Simulation summary

Ti$_5$Se$_4$ in I4/m, No. 87, Ti 2p core level, reference: titanium, in space group 194 | r²SCAN | binding energy shift ΔE$_B$ -0.05 eV | screening contribution to the core-level shift -0.05 eV